Simulation summary

r2SCAN gives O₆PoRb₂U [Fm-3m] an average volume per atom of 16 Å³/atom.
PBE predicts that CrCuO₇V [Cc] has an average volume per atom of 16 Å³/atom.